First-principles data

## KPaVO5 (C2/c)
r2SCAN shifted to the HSE06 gap results
calculated offset of the absorption onset above the band gap: 0.16 eV
direct absorption onset at α = 10 μm⁻¹: 2.47 eV
direct optical absorption coefficient α at λ = 589 nm: 0.00 per μm
photovoltaic efficiency limit of a 0.5 μm film from direct optical transitions: 12.2 %